{"compound": "K2CrOCl5", "space_group": "Cm", "method": "HSE06 hybrid DFT", "largest local spin magnetic moment μ_spin [μ_B]": 1.116}
{"compound": "monoclinic K2CoF2Br2", "space_group": "C2/m", "system": "(001)-plane biaxial strain: +2%", "method": "TPSSh", "largest local spin magnetic moment μ_spin [μ_B]": 2.668}
{"compound": "monoclinic Rb2NaCe3S6", "space_group": "C2/m", "method": "PBEsol+SOC", "largest local spin magnetic moment μ_spin [μ_B]": 0.867, "maximum absolute local orbital moment [μ_B]": 0.694, "ΔH_mix relative to RbCeS2 (R-3m) and NaCeS2 (R-3m) [meV per atom]": 24.62}
{"compound": "monoclinic Mg2Sc2MoWO8", "space_group": "C2/m", "system": "-1.5% [010] uniaxial strain", "method": "DFT (PBEsol)", "remark": "not the ground state", "largest local spin magnetic moment μ_spin [μ_B]": 0.986, "strain energy per atom [meV per atom]": 1.727, "σ (uniaxial, tension positive) [GPa]": -3.248}
{"compound": "cubic BaSrFeTaO6", "space_group": "F-43m", "method": "PBEsol+U+SOC", "remark": "not the ground state", "largest local spin magnetic moment μ_spin [μ_B]": 4.378, "maximum absolute local orbital moment [μ_B]": 0.015}
{"compound": "K2CuF2Br2", "space_group": "C2/m", "method": "HSE06 hybrid DFT", "largest local spin magnetic moment μ_spin [μ_B]": 0.767}
{"compound": "VS2", "space_group": "Pa-3", "method": "DFT-LDA", "largest local spin magnetic moment μ_spin [μ_B]": 2.211}
{"compound": "rhombohedral BaVF6", "space_group": "R-3m", "method": "HSE06 hybrid DFT", "largest local spin magnetic moment μ_spin [μ_B]": 0.954}
{"compound": "cubic Ca2ZrMnO6", "space_group": "Fm-3m", "system": "in the Sr2ZrMnO6 lattice", "method": "DFT (PBEsol)", "largest local spin magnetic moment μ_spin [μ_B]": 2.472}
{"compound": "MnTa2O6", "space_group": "C2/m", "system": "on the lattice of MnV2O6", "method": "DFT (PBEsol)", "largest local spin magnetic moment μ_spin [μ_B]": 4.017}
{"compound": "rhombohedral nickel(III) fluoride", "space_group": "R-3c", "method": "AM05", "largest local spin magnetic moment μ_spin [μ_B]": 0.772}
{"compound": "triclinic LiRuCl6", "space_group": "P-1", "method": "M08-SO", "largest local spin magnetic moment μ_spin [μ_B]": 2.497}